DFT-r2SCAN run on KHSi2O5 (Pnma) finished: effective mass of electrons = 0.51 m_e
r²SCAN+U run on CrV6Sb3O24 (R3) finished: effective mass of electrons = 2.20 m_e
r²SCAN+rVV10 run on Ba(H2S)(SH)2 (Pmc21) finished: effective mass of electrons = 0.86 m_e
r²SCAN+U run on Ba3CeMn2O9 (P-3m1) finished: effective mass of electrons = 7.40 m_e
DFT-r2SCAN run on CsGd(NH2)4 (Cc) finished: effective mass of electrons = 0.48 m_e
DFT-r2SCAN run on PdPtS2 (Pmmm) finished: effective mass of electrons = 0.84 m_e
DFT-r2SCAN run on Ac3Pa2N5S2 (I4/mmm) finished: effective mass of electrons = 0.46 m_e
DFT-r2SCAN run on distorted perovskite strontium hafnium sulfide finished: effective mass of electrons = 0.55 m_e